Simulation summary

HSE06 gives a C2 Nb4 P1 Sn1(11-20) slab (space group P-6m2) (6.5 Å thick layer) (remark: doubtful: it includes the strain energy of another functional's geometry) a surface formation energy of 2.42 J m⁻².
rMS-RPBEl gives a (110) film of LiNi2Si (about 10 Å thick, with Mg for the outermost Li) a workfunction of 3.68 eV.
PBEsol gives Co1 Si1 V1 (space group R-3m) a B0 of 195 GPa.
HSE06 predicts that Mo3 Ta4 (space group I4/mmm) has a N(E) within ~0.4 eV of EF of 0.765 states/eV per atom.